reaction Rh(acac)(CO)2* → Rh(CH3C(O)CHC(CH2)O)(CO)2* + H* on Rh(111) precovered with 23.5 B per nm², 1.57 nm² cell, acac: acetylacetonate | harmonic transition-state theory on RPBE//rev-vdW-DF2 (remark: the surface itself rearranges; the layer has a lower arrangement that the search missed; the barrier may be too high, as the path starts above the reactants' lowest state; the search may have missed a lower arrangement of the layer; may be too fast, as any rise to the separated fragments isn't counted) | log10 of the forward rate constant in s⁻¹ at 200 °C -11.6 | log10 of the forward rate constant in s⁻¹ at 300 °C -7.5 | log10 of the forward rate constant in s⁻¹ at 400 °C -4.7
surface reaction CH3I* → CH3* + I* on the Si-terminated MnP-type RhSi(011) surface (axes b < a < c) | harmonic transition-state theory on optB88-vdW//rev-vdW-DF2 (remark: the same calculation in rev-vdW-DF2 missed its lab check on barriers) | log10 of the forward rate constant in s⁻¹ at 200 °C 6.6 | log10 of the forward rate constant in s⁻¹ at 300 °C 7.5 | log10 of the forward rate constant in s⁻¹ at 400 °C 8.2 | log10 of the backward rate constant in site⁻¹ s⁻¹ at 300 °C and unit coverages -6.1 | log10 of the reaction probability per gas-surface collision at 300 °C -1.6
cleavage of fluorine from surface-bound AlClF2, with AlClF and F both staying adsorbed, on Al3Ta(110) terminated by aluminum | harmonic transition-state theory on RPBE//rev-vdW-DF2 | log10 of the forward rate constant in s⁻¹ at 200 °C 5.4 | log10 of the forward rate constant in s⁻¹ at 300 °C 6.8 | log10 of the forward rate constant in s⁻¹ at 400 °C 7.7 | log10 of the backward rate constant in site⁻¹ s⁻¹ at 300 °C and unit coverages 12.6 | log10 of the reaction probability per gas-surface collision at 300 °C 0.0
cleavage of chlorine from surface-bound SiBr3Cl, with SiBr3 and Cl both staying adsorbed, on TaSi2(10-12) terminated by silicon | harmonic transition-state theory on rev-vdW-DF2 (remark: this method missed its lab check on barriers; only an estimate, as no saddle converged) | log10 of the forward rate constant in s⁻¹ at 200 °C 5.7 | log10 of the forward rate constant in s⁻¹ at 300 °C 6.9 | log10 of the forward rate constant in s⁻¹ at 400 °C 7.7 | log10 of the backward rate constant in site⁻¹ s⁻¹ at 300 °C and unit coverages -4.2 | log10 of the reaction probability per gas-surface collision at 300 °C -6.1